Calculated properties

## ordered Sr$_{0.5}$Ca$_{0.5}$PbO$_{3}$ (space group No. 123)
SevenNet-0 (machine-learned potential) results
atomic volume: 15.5 Å^3/atom